Simulation summary

- PdCu$_4$ intermetallic [P4$_2$/m, tetragonal], zinc-on-copper substitution (site 2 of 4), on 1 of 32 sublattice sites: MS1 (remark: doubtful: it includes the strain energy of another functional's geometry) substitution energy -0.67 eV
- Ti4CrC2N3 [R3m], S substituting for N (site 1 of 3), 1 in 12: r²SCAN+rVV10 (remark: doubtful: it includes the strain energy of another functional's geometry) substitution energy 2.39 eV
- Mg$_2$Cd$_3$HgS$_6$ (magnesium cadmium mercury sulfide) [Cm, monoclinic], antimony-on-sulfur substitution (next to 3 Cd and 1 Mg), on 1 of 18 sublattice sites: SevenNet-l3i5 (machine-learned potential) substitution energy 2.28 eV
- Ti$_2$NbAl$_3$ intermetallic [P$\bar{3}$m1, trigonal], tantalum-on-niobium substitution, on 1 of 6 sublattice sites: r²SCAN substitution energy 0.17 eV
- Ga$_6$N$_2$P$_3$As [P3m1, trigonal], silicon-on-arsenic substitution, on 1 of 4 sublattice sites: PET-OMat-S (machine-learned potential) substitution energy 0.99 eV
- Cu$_3$NbSeTe$_3$ [R3m, rhombohedral], phosphorus-on-selenium substitution, on 1 of 4 sublattice sites: r²SCAN+rVV10 (remark: doubtful: it includes the strain energy of another functional's geometry) substitution energy 1.43 eV
- FePd$_3$ intermetallic [P6$_3$/mmc, hexagonal], cobalt-on-iron substitution, on 1 of 6 sublattice sites: rMS-RPBEl (remark: doubtful: it includes the strain energy of another functional's geometry) substitution energy 0.62 eV
- Fe$_7$Ni intermetallic [P4/mmm, tetragonal], copper-on-nickel substitution, on 1 of 4 sublattice sites: PET-OMat-S (machine-learned potential) substitution energy 0.46 eV
- TiVMoCo intermetallic [P4mm, tetragonal], copper-on-cobalt substitution, on 1 of 8 sublattice sites: r²SCAN+rVV10 (remark: doubtful: it includes the strain energy of another functional's geometry) substitution energy 0.23 eV
- Ba$_2$Bi intermetallic [I4/mmm, tetragonal], lead-on-bismuth substitution, on 1 of 10 sublattice sites: MACE-MPA-0 (machine-learned potential) substitution energy 0.96 eV
- MgLa$_2$Ir$_3$Ge$_4$ (magnesium lanthanum iridium germanide) [C222, orthorhombic], lead-on-germanium substitution (site 1 of 3), on 1 of 12 sublattice sites: SevenNet-0 (machine-learned potential) substitution energy 1.39 eV
- Ta$_5$Ga$_2$C$_3$ (tantalum gallium carbide) [R$\bar{3}$m, rhombohedral], silicon-on-gallium substitution, on 1 of 8 sublattice sites: r²SCAN substitution energy 0.31 eV
- D019 MoCo$_3$ [P6$_3$/mmc, hexagonal], germanium-on-cobalt substitution, on 1 of 18 sublattice sites: r²SCAN (remark: doubtful) substitution energy 0.00 eV
- L12 MnPt$_3$, germanium-on-manganese substitution, on 1 of 8 sublattice sites: GGA-PBEsol substitution energy 0.24 eV
- brownmillerite-type Ca$_2$Al$_2$O$_5$, copper-on-calcium substitution, on 1 of 8 sublattice sites: r²SCAN+D3(BJ) substitution energy 6.46 eV
- SrLaAs$_2$O$_8$ [I$\bar{4}$, tetragonal], silicon-on-arsenic substitution (site 1 of 2), on 1 of 4 sublattice sites: GGA-PBEsol substitution energy -2.12 eV
- 1T-TiS$_2$, tin-on-titanium substitution, on 1 of 9 sublattice sites: optB86b-vdW (remark: doubtful: it includes the strain energy of another functional's geometry) substitution energy 3.61 eV
- Ta$_2$Si (tantalum silicide) [I4/mcm, tetragonal], iridium-on-silicon substitution, on 1 of 8 sublattice sites: r²SCAN substitution energy 0.34 eV
- Cd3Zn5Te8 [Cm], Cl substituting for Te (site 6 of 8), 1 in 24: r²SCAN+D4 (remark: doubtful: it includes the strain energy of another functional's geometry) substitution energy 0.33 eV
- Mg$_4$RhCu$_3$ intermetallic [P4/mmm, tetragonal], gold-on-rhodium substitution, on 1 of 4 sublattice sites: HSE substitution energy 0.10 eV
- Rb2PtBr2I4 [I4/mmm], Se substituting for Br, 1 in 8: GGA-PBEsol substitution energy 1.78 eV
- ZrTiSi2O8 [Cm], Hf substituting for Ti, 1 in 4: optB88-vdW (remark: doubtful: it includes the strain energy of another functional's geometry) substitution energy -1.37 eV
- BaCaMg intermetallic [C2/m, monoclinic], zirconium-on-calcium substitution, on 1 of 12 sublattice sites: SevenNet-0 (machine-learned potential) substitution energy 1.24 eV
- ordered Sn$_{0.5}$Ge$_{0.0625}$Si$_{0.4375}$ [P$\bar{4}$, tetragonal], indium-on-tin substitution (site 2 of 4), on 1 of 16 sublattice sites: r²SCAN+rVV10 substitution energy 0.21 eV
- CdAl$_4$As$_4$Se [R3m, rhombohedral], tellurium-on-arsenic substitution (site 1 of 4), on 1 of 16 sublattice sites: vdW-DF-cx (remark: doubtful: it includes the strain energy of another functional's geometry) substitution energy 0.92 eV
- Pd5Al3 [Pbam], Au substituting for Pd (next to 5 Al and 7 Pd), 1 in 20: r²SCAN+SOC (remark: doubtful: it includes the strain energy of another functional's geometry) substitution energy 0.73 eV
- Ga2SiTe [I-42d], As substituting for Si, 1 in 8: HSE (remark: doubtful: it includes the strain energy of another functional's geometry) substitution energy 0.07 eV
- Pt$_3$Ag$_2$ intermetallic [P1, triclinic], lithium-on-silver substitution (site 3 of 4), on 1 of 12 sublattice sites: HSE (remark: doubtful: it includes the strain energy of another functional's geometry) substitution energy -1.33 eV
- C15 UAl$_2$, lutetium-on-uranium substitution, on 1 of 8 sublattice sites: GGA-PBEsol substitution energy -0.98 eV
- L12 Ag$_3$In, arsenic-on-indium substitution, on 1 of 8 sublattice sites: SG4 substitution energy 0.55 eV
- VRh3 [Pm-3m], Sb substituting for V, 1 in 8: r²SCAN+SOC substitution energy 0.61 eV
- Ti$_2$TaRu$_4$Al intermetallic [R3m, rhombohedral], niobium-on-tantalum substitution, on 1 of 4 sublattice sites: r²SCAN+SOC substitution energy 0.36 eV